Computed values

Bi$_2$CdMgLi$_2$ (P$\bar{4}$m2), Be at the Mg position, site fraction 1/4 by DFT (r2SCAN) → lattice parameter a 4.777 Å, unit-cell parameter c 6.726 Å, mean dopant–neighbour distance over the 4 closest atoms 2.733 Å, relative variation of the volume per atom -3.091 %
Pt$_2$YMgP$_2$ (P6$_3$/mmc), Lu at the Y position, site fraction 1/6 by DFT (r2SCAN) → lattice parameter a 4.017 Å, unit-cell parameter c 15.08 Å, mean dopant–neighbour distance over the 12 closest atoms 3.037 Å, relative variation of the volume per atom -0.384 %
ZnMgTe$_2$, (110) slab, ~11 Å thick by DFT-PBEsol → lattice parameter a 8.883 Å, unit cell dimension b 12.40 Å, mean nearest-neighbour distance 2.637 Å, out-of-plane distance between the outermost atoms 9.412 Å
W3MoGeSi7 (Imm2), Nb substituting for W (next to 1 Ge and 9 Si), 1 in 9 by DFT (r2SCAN) → lattice parameter a 4.564 Å, unit cell dimension b 9.132 Å, unit-cell parameter c 7.884 Å, mean dopant–neighbour distance over the 10 closest atoms 2.640 Å, relative variation of the volume per atom 0.629 %
Ba4IrO6 (R-3c), Sb substituting for Ir, 1 in 4 by DFT (r2SCAN) → lattice parameter a 10.27 Å, unit-cell parameter c 12.69 Å, mean dopant–neighbour distance over the 6 closest atoms 2.032 Å, relative variation of the volume per atom 1.016 %
In4GaAlN6 (R3) by DFT (r2SCAN) → lattice parameter a 5.897 Å, unit-cell parameter c 16.61 Å
Pd4NiAl5 (P4/mmm), Fe substituting for Al (site 1 of 3), 1 in 20 by DFT (r2SCAN) → lattice parameter a 2.998 Å, unit-cell parameter c 15.26 Å, mean dopant–neighbour distance over the 8 closest atoms 2.655 Å, relative variation of the volume per atom -0.056 %
In$_2$Ag$_2$S$_3$Te (C2) by hybrid DFT (HSE06) → lattice parameter a 13.08 Å, unit cell dimension b 6.009 Å, unit-cell parameter c 6.135 Å, cell angle beta (conventional cell) 116.8 °